First-principles data

We ran r2SCAN+D3(BJ) on Mg4Bi2AsPO12 (Amm2) and found that its m_e* is 0.82 m0. We ran WC on intermetallic Sr2PdCu (R3m) and found that its V/N is 30.2 Å³/atom. When magnesium nickel silicide (Mg2Ni3Si) (R-3m) is calculated with LDA, the V/N is 12.5 Å³/atom. We ran OFR2 on intermetallic Co2Pt2NiAl (P4mm) and found that its D(E) averaged from about 0.2 eV below to about 0.2 eV above E_F is 0.937 states/eV per atom, its spin polarization near the Fermi level is -44.50 % and its maximum site-projected spin moment is 1.907 μB.